Calculated properties

According to r2SCAN, BaBeSi2O6 (space group P2_1) has a theoretical density of 4.11 g/cm^3, a decomposition energy ΔE_d (compound minus competing phases) of 33 meV per atom and a cohesion energy of 6.35 eV per atom.

At the r2SCAN level, NaLi2AlH6 (space group R3) shows a cell volume per atom of 9.3 Å3/atom.

At the r²SCAN+rVV10 level, Sr3C6Se2Cl2 (space group P-3m1) shows a theoretical density of 3.48 g/cm^3, a cohesion energy of 5.99 eV per atom and a D(E_F) of 0.001 per eV per atom.

At the r²SCAN+rVV10 level, RbAlGe2O6 (space group P1) shows a computed energy gap of 4.11 eV.

According to r²SCAN+U, U4O11 (space group C2/m) has a bulk elastic modulus of 142 GPa.

At the r2SCAN level, LaGd3O4Cl4 (space group Amm2) (remark: the magnetic order is undecided) shows a net magnetic moment μ of 0.00 μB per atom.

At the r2SCAN level, BaMn3CuP3 (space group Cmmm) shows a cell volume per atom of 18.8 Å3/atom.

At the r2SCAN level, MnCoGe (space group Pnma) shows a cell volume per atom of 13.0 Å3/atom.

According to r2SCAN, PrRuTcO6 (space group P312) has a theoretical density of 6.02 g/cm^3 and a decomposition energy ΔE_d (compound minus competing phases) of 19 meV per atom.

According to r2SCAN, MgNiGe (space group Pnma) has a bulk elastic modulus of 107 GPa.

At the r²SCAN+rVV10 level, Li2CdCl4 (space group Pc) shows a theoretical density of 2.92 g/cm^3, a decomposition energy ΔE_d (compound minus competing phases) of 34 meV per atom and a cohesion energy of 3.20 eV per atom.

According to r2SCAN, Li2CoF4 (space group P-1) has a theoretical density of 3.60 g/cm^3, a decomposition energy ΔE_d (compound minus competing phases) of 33 meV per atom and a cohesion energy of 4.37 eV per atom.

At the r²SCANh level, wurtzite MgSe (space group P63mc) shows a computed direct band gap of 3.89 eV and a theoretical density of 3.27 g/cm^3. When MgSe (rock salt, Fm-3m) is measured, the density is 4.21 g/cm³. When MgSe (zinc blende, F-43m) is measured, the band gap is 4.05 eV (300 K).

At the r²SCAN+U level, zincblende MnO shows a m_h* along the heaviest direction of 4.09 m_e, a hole density-of-states effective mass of 9.69 m_e, a vertical energy spacing from the valence band edge to the next band below of 0.37 eV and a minimum splitting between the top two valence bands near the VBM of 0.15 eV.

At the r²SCAN+rVV10 level, CsAuBrCl2 (space group I4/mcm) shows a net magnetic moment μ of 0.00 μB per atom.

According to HSE06, Hf5Sn2Te4S8 (space group C2/m) has a computed direct band gap of 0.53 eV.